Simulation summary

Calculations on Ag diffusion along the coincidence interface of Cu(111) with Si-terminated 3C-SiC(111) (matched at 13:9 surface cells, rotated by 13.9°, SiC strained by -1.4% and -1.4%) with RPBE (remark: the same calculation in r2SCAN missed its lab check; an idealized interface) yield an energy of substitutional Ag relative to the lowest-energy Ag configuration there of 0.00 eV and an E(Ag_Cu + V_Cu pair) − E(most stable Ag state there) of 0.75 eV.